{"compound": "LiTlCd2Te4", "space_group": "I-42m", "method": "HSE06", "calculated least direct gap [eV]": 1.38}
{"compound": "ZnWN2", "space_group": "P6_3mc", "method": "HSE06", "calculated least direct gap [eV]": 1.99, "calculated band gap with spin-orbit coupling [eV]": 0.58}
{"compound": "Zn2SeF2", "space_group": "P-4m2", "method": "r2SCAN+rVV10", "calculated least direct gap [eV]": 1.56}
{"compound": "Eu2Mo3O12", "space_group": "Pba2", "method": "r2SCAN+U", "calculated least direct gap [eV]": 0.72, "calculated band gap with spin-orbit coupling [eV]": 0.71}
{"compound": "CsBeVO4", "space_group": "F-43m", "method": "r²SCAN", "calculated least direct gap [eV]": 3.90}
{"compound": "BePo", "space_group": "P63mc", "method": "HSE06", "calculated least direct gap [eV]": 2.47, "calculated band gap with spin-orbit coupling [eV]": 1.51}
{"compound": "Mg2CdSeS2", "space_group": "Cmc2_1", "method": "HSEsol", "calculated least direct gap [eV]": 3.34, "calculated band gap with spin-orbit coupling [eV]": 3.27, "density [g/cm³]": 3.49, "energy above competing phases [meV/atom]": 61}
{"compound": "TlAgCd2Se4", "space_group": "I-4", "method": "HSE06", "calculated least direct gap [eV]": 0.57, "calculated band gap with spin-orbit coupling [eV]": 0.46}
{"compound": "TlIn3P4", "space_group": "P-43m", "method": "HSE06", "calculated least direct gap [eV]": 0.91}
{"compound": "Zn2GaO3F", "space_group": "P4_1", "method": "HSE06", "calculated least direct gap [eV]": 3.58}
{"compound": "Cd2TeSe", "space_group": "Pmc21", "method": "HSE06", "calculated least direct gap [eV]": 1.39, "calculated band gap with spin-orbit coupling [eV]": 1.20, "density [g/cm³]": 5.58, "energy above competing phases [meV/atom]": 12}
{"compound": "AcFeGe2O7", "space_group": "P3121", "method": "r2SCAN+U", "calculated least direct gap [eV]": 2.74}